Relaxed structures from a DFT study of OOH adsorbed on Rh(111) precovered with 3.0 PF3 per nm²

They can include metastable forms and reference structures, such as a clean host or a free molecule. Learned potentials proposed many of the starting structures, and made any amorphous part.

A slab (F9HO2P3Rh64), relaxed in rev-vdW-DF2 with the first 32 atoms held:
79
Lattice="10.7803 0 0 -5.3901 9.336 0 0 0 22.5" pbc="T T F"
Rh 0 1.556 6
Rh 2.695 1.556 6
Rh 5.39 1.556 6
Rh 8.085 1.556 6
Rh -1.347 3.89 6
Rh 1.347 3.89 6
Rh 4.043 3.89 6
Rh 6.738 3.89 6
Rh -2.695 6.224 6
Rh 0 6.224 6
Rh 2.695 6.224 6
Rh 5.39 6.224 6
Rh -4.043 8.558 6
Rh -1.348 8.558 6
Rh 1.348 8.558 6
Rh 4.043 8.558 6
Rh 1.347 0.778 8.2
Rh 4.043 0.778 8.2
Rh 6.738 0.778 8.2
Rh 9.433 0.778 8.2
Rh 0 3.112 8.2
Rh 2.695 3.112 8.2
Rh 5.39 3.112 8.2
Rh 8.085 3.112 8.2
Rh -1.347 5.446 8.2
Rh 1.347 5.446 8.2
Rh 4.043 5.446 8.2
Rh 6.738 5.446 8.2
Rh -2.695 7.78 8.2
Rh 0 7.78 8.2
Rh 2.695 7.78 8.2
Rh 5.39 7.78 8.2
Rh 6.741 2.342 10.324
Rh -0.004 4.666 10.342
Rh -0.003 0.004 10.375
Rh 2.686 0.029 10.396
Rh 8.088 0.011 10.364
Rh 1.336 2.338 10.382
Rh 4.04 2.338 10.361
Rh 9.424 2.338 10.389
Rh 2.691 4.675 10.37
Rh 5.371 4.655 10.406
Rh 8.075 4.672 10.394
Rh -1.366 7.007 10.368
Rh 1.342 7.006 10.361
Rh 4.035 7.003 10.388
Rh 6.727 7.007 10.381
Rh 0.001 9.335 10.369
Rh -1.325 3.918 12.518
Rh 1.29 3.929 12.497
Rh -0.017 6.237 12.514
Rh 5.38 6.223 12.531
Rh 1.337 8.537 12.508
Rh -4.045 8.572 12.529
Rh -1.343 8.572 12.524
Rh 4.04 8.567 12.525
Rh 5.413 1.522 12.569
Rh 8.087 1.545 12.6
Rh 2.734 1.562 12.587
Rh 4.01 3.885 12.567
Rh 6.721 3.906 12.602
Rh -0.01 1.554 12.71
Rh -2.707 6.235 12.699
Rh 2.682 6.243 12.708
O 6.732 2.339 13.829
O 3.167 2.862 14.208
H 3.882 2.479 14.757
P -2.667 6.289 14.838
P 2.599 6.29 14.846
P -0.022 1.496 14.853
F 1.173 0.815 15.625
F 9.583 0.765 15.605
F -2.463 4.947 15.638
F 1.547 5.395 15.603
F -3.924 6.822 15.628
F -1.571 7.147 15.583
F 2.295 7.648 15.587
F -0.057 2.849 15.656
F 3.874 5.874 15.674

A slab (F9HO2P3Rh64), relaxed in rev-vdW-DF2 with the first 32 atoms held:
79
Lattice="10.7803 0 0 -5.3901 9.336 0 0 0 22.5" pbc="T T F"
Rh 0 1.556 6
Rh 2.695 1.556 6
Rh 5.39 1.556 6
Rh 8.085 1.556 6
Rh -1.347 3.89 6
Rh 1.347 3.89 6
Rh 4.043 3.89 6
Rh 6.738 3.89 6
Rh -2.695 6.224 6
Rh 0 6.224 6
Rh 2.695 6.224 6
Rh 5.39 6.224 6
Rh -4.043 8.558 6
Rh -1.348 8.558 6
Rh 1.348 8.558 6
Rh 4.043 8.558 6
Rh 1.347 0.778 8.2
Rh 4.043 0.778 8.2
Rh 6.738 0.778 8.2
Rh 9.433 0.778 8.2
Rh 0 3.112 8.2
Rh 2.695 3.112 8.2
Rh 5.39 3.112 8.2
Rh 8.085 3.112 8.2
Rh -1.347 5.446 8.2
Rh 1.347 5.446 8.2
Rh 4.043 5.446 8.2
Rh 6.738 5.446 8.2
Rh -2.695 7.78 8.2
Rh 0 7.78 8.2
Rh 2.695 7.78 8.2
Rh 5.39 7.78 8.2
Rh 10.772 0.007 10.345
Rh -0.003 4.662 10.323
Rh 2.699 0.013 10.372
Rh 8.083 0.009 10.378
Rh -1.346 2.338 10.394
Rh 1.352 2.343 10.387
Rh 4.045 2.338 10.382
Rh 6.735 2.339 10.377
Rh -2.69 4.662 10.367
Rh 2.69 4.691 10.401
Rh 5.389 4.674 10.386
Rh -1.355 7.004 10.366
Rh 1.346 7.002 10.364
Rh 4.044 7.003 10.369
Rh 6.736 7.003 10.361
Rh 0.023 9.329 10.393
Rh 0.001 1.522 12.518
Rh 5.386 1.556 12.532
Rh 4.03 3.899 12.529
Rh 6.733 3.889 12.531
Rh -2.726 6.252 12.509
Rh -1.354 8.546 12.526
Rh -4.041 8.566 12.513
Rh 4.085 8.586 12.496
Rh -1.372 3.898 12.601
Rh 1.357 3.897 12.6
Rh -0.057 6.224 12.567
Rh 2.688 6.251 12.574
Rh 1.317 8.527 12.589
Rh 2.697 1.556 12.704
Rh 8.075 1.569 12.704
Rh 5.399 6.223 12.709
O 0.005 4.671 13.828
O 2.213 7.501 14.21
P 2.684 1.508 14.843
P 8.011 1.586 14.847
P 5.473 6.265 14.847
H 1.525 7.066 14.756
F 3.059 0.175 15.6
F 6.739 1.03 15.599
F 1.348 1.821 15.618
F 3.632 2.48 15.644
F 8.128 2.953 15.621
F 6.743 5.705 15.594
F 5.375 7.645 15.601
F 9.103 0.788 15.651
F 4.379 5.488 15.673

A slab (F9HO2P3Rh64), relaxed in rev-vdW-DF2 with the first 32 atoms held:
79
Lattice="10.7803 0 0 -5.3901 9.336 0 0 0 22.5" pbc="T T F"
Rh 0 1.556 6
Rh 2.695 1.556 6
Rh 5.39 1.556 6
Rh 8.085 1.556 6
Rh -1.347 3.89 6
Rh 1.347 3.89 6
Rh 4.043 3.89 6
Rh 6.738 3.89 6
Rh -2.695 6.224 6
Rh 0 6.224 6
Rh 2.695 6.224 6
Rh 5.39 6.224 6
Rh -4.043 8.558 6
Rh -1.348 8.558 6
Rh 1.348 8.558 6
Rh 4.043 8.558 6
Rh 1.347 0.778 8.2
Rh 4.043 0.778 8.2
Rh 6.738 0.778 8.2
Rh 9.433 0.778 8.2
Rh 0 3.112 8.2
Rh 2.695 3.112 8.2
Rh 5.39 3.112 8.2
Rh 8.085 3.112 8.2
Rh -1.347 5.446 8.2
Rh 1.347 5.446 8.2
Rh 4.043 5.446 8.2
Rh 6.738 5.446 8.2
Rh -2.695 7.78 8.2
Rh 0 7.78 8.2
Rh 2.695 7.78 8.2
Rh 5.39 7.78 8.2
Rh 4.043 2.339 10.342
Rh 4.037 6.995 10.324
Rh 0.002 -0.001 10.369
Rh 2.689 0.003 10.362
Rh 5.381 0 10.37
Rh 8.08 0 10.361
Rh 1.335 2.348 10.368
Rh 6.729 2.341 10.382
Rh 9.403 2.327 10.396
Rh -0.01 4.675 10.381
Rh 2.686 4.676 10.393
Rh 5.382 4.673 10.389
Rh 8.08 4.669 10.375
Rh -1.352 7.008 10.388
Rh 1.349 7.025 10.406
Rh 6.729 6.994 10.364
Rh -0.009 1.545 12.524
Rh 2.674 1.564 12.514
Rh 5.327 1.585 12.497
Rh -1.36 3.885 12.529
Rh 4.031 3.856 12.517
Rh -2.705 6.22 12.525
Rh -0.005 6.234 12.531
Rh -4.029 8.578 12.509
Rh 8.1 1.52 12.588
Rh 2.673 6.231 12.604
Rh 5.4 6.228 12.598
Rh 1.336 8.589 12.566
Rh 4.083 8.555 12.57
Rh 1.332 3.895 12.698
Rh 6.733 3.899 12.709
Rh -1.371 8.559 12.711
O 4.035 7.004 13.829
O 7.191 0.5 14.208
H 7.876 0.065 14.758
P 1.313 3.843 14.836
P -1.455 8.596 14.849
P 6.777 3.908 14.852
F 3.97 0.642 15.605
F 0.903 2.517 15.588
F 5.695 3.086 15.646
F 8.055 3.375 15.609
F 2.649 4.128 15.624
F 0.379 4.833 15.633
F 6.628 5.27 15.629
F -2.702 7.98 15.591
F -0.332 7.866 15.679

A slab (F9HO2P3Rh64), relaxed in rev-vdW-DF2 with the first 32 atoms held:
79
Lattice="10.7803 0 0 -5.3901 9.336 0 0 0 22.5" pbc="T T F"
Rh 0 1.556 6
Rh 2.695 1.556 6
Rh 5.39 1.556 6
Rh 8.085 1.556 6
Rh -1.347 3.89 6
Rh 1.347 3.89 6
Rh 4.043 3.89 6
Rh 6.738 3.89 6
Rh -2.695 6.224 6
Rh 0 6.224 6
Rh 2.695 6.224 6
Rh 5.39 6.224 6
Rh -4.043 8.558 6
Rh -1.348 8.558 6
Rh 1.348 8.558 6
Rh 4.043 8.558 6
Rh 1.347 0.778 8.2
Rh 4.043 0.778 8.2
Rh 6.738 0.778 8.2
Rh 9.433 0.778 8.2
Rh 0 3.112 8.2
Rh 2.695 3.112 8.2
Rh 5.39 3.112 8.2
Rh 8.085 3.112 8.2
Rh -1.347 5.446 8.2
Rh 1.347 5.446 8.2
Rh 4.043 5.446 8.2
Rh 6.738 5.446 8.2
Rh -2.695 7.78 8.2
Rh 0 7.78 8.2
Rh 2.695 7.78 8.2
Rh 5.39 7.78 8.2
Rh 6.741 2.343 10.324
Rh -0.004 4.665 10.342
Rh -0.003 0.004 10.375
Rh 2.686 0.029 10.396
Rh 8.088 0.011 10.364
Rh 1.336 2.338 10.383
Rh 4.04 2.338 10.36
Rh 9.424 2.338 10.389
Rh 2.691 4.675 10.369
Rh 5.371 4.655 10.406
Rh 8.075 4.673 10.394
Rh -1.366 7.007 10.368
Rh 1.342 7.005 10.362
Rh 4.035 7.003 10.388
Rh 6.727 7.007 10.381
Rh 0.001 9.335 10.369
Rh -1.325 3.918 12.518
Rh 1.29 3.928 12.498
Rh -0.017 6.237 12.514
Rh 5.38 6.223 12.531
Rh 1.336 8.536 12.509
Rh -4.045 8.573 12.53
Rh -1.343 8.572 12.524
Rh 4.04 8.567 12.524
Rh 5.413 1.522 12.57
Rh 8.087 1.545 12.6
Rh 2.733 1.562 12.587
Rh 4.011 3.885 12.566
Rh 6.721 3.906 12.602
Rh -0.01 1.554 12.71
Rh -2.707 6.235 12.7
Rh 2.682 6.243 12.708
O 6.732 2.339 13.829
O 3.166 2.864 14.206
H 3.879 2.48 14.758
P -2.672 6.296 14.838
P 2.597 6.282 14.845
P -0.04 1.496 14.853
F 9.604 0.694 15.595
F 1.185 0.889 15.639
F -2.554 4.948 15.645
F 1.569 5.357 15.601
F -3.895 6.91 15.623
F -1.526 7.087 15.584
F 2.258 7.629 15.59
F -0.167 2.845 15.655
F 3.883 5.897 15.673

A slab (F9HO2P3Rh64), relaxed in rev-vdW-DF2 with the first 32 atoms held:
79
Lattice="10.7803 0 0 -5.3901 9.336 0 0 0 22.5" pbc="T T F"
Rh 0 1.556 6
Rh 2.695 1.556 6
Rh 5.39 1.556 6
Rh 8.085 1.556 6
Rh -1.347 3.89 6
Rh 1.347 3.89 6
Rh 4.043 3.89 6
Rh 6.738 3.89 6
Rh -2.695 6.224 6
Rh 0 6.224 6
Rh 2.695 6.224 6
Rh 5.39 6.224 6
Rh -4.043 8.558 6
Rh -1.348 8.558 6
Rh 1.348 8.558 6
Rh 4.043 8.558 6
Rh 1.347 0.778 8.2
Rh 4.043 0.778 8.2
Rh 6.738 0.778 8.2
Rh 9.433 0.778 8.2
Rh 0 3.112 8.2
Rh 2.695 3.112 8.2
Rh 5.39 3.112 8.2
Rh 8.085 3.112 8.2
Rh -1.347 5.446 8.2
Rh 1.347 5.446 8.2
Rh 4.043 5.446 8.2
Rh 6.738 5.446 8.2
Rh -2.695 7.78 8.2
Rh 0 7.78 8.2
Rh 2.695 7.78 8.2
Rh 5.39 7.78 8.2
Rh 2.699 0.008 10.351
Rh 8.073 0.003 10.378
Rh 1.344 2.341 10.355
Rh 4.044 2.343 10.377
Rh 6.734 2.332 10.353
Rh 9.424 2.339 10.377
Rh -2.7 4.682 10.411
Rh -0.008 4.67 10.379
Rh 2.689 4.67 10.379
Rh 5.383 4.662 10.376
Rh -1.345 7.002 10.351
Rh 1.342 7.006 10.378
Rh 4.034 7 10.355
Rh 6.733 6.995 10.353
Rh -5.382 9.329 10.399
Rh -0.02 9.331 10.413
Rh -0.001 1.548 12.529
Rh 2.671 1.589 12.517
Rh 5.383 1.563 12.524
Rh 8.073 1.558 12.524
Rh 1.34 3.889 12.525
Rh 6.731 3.888 12.525
Rh 0.018 6.208 12.518
Rh 2.69 6.234 12.526
Rh 5.354 6.227 12.52
Rh 4.051 8.56 12.527
Rh -2.715 6.203 12.558
Rh -4.079 8.581 12.572
Rh -1.356 8.578 12.575
Rh -1.351 3.882 12.714
Rh 4.042 3.891 12.71
Rh 1.345 8.561 12.702
O -2.727 7.845 13.947
P -1.324 3.839 14.846
P 4.025 3.898 14.847
P 1.317 8.555 14.841
O -2.752 8.133 15.501
F 6.064 0.431 15.617
F 3.421 2.668 15.623
F 8.726 2.678 15.624
F 0.049 3.785 15.622
F 5.393 3.997 15.631
F 3.257 5.039 15.62
F 0.565 7.391 15.601
F 2.673 8.486 15.641
F -1.957 5.048 15.664
H -2.468 7.244 15.805
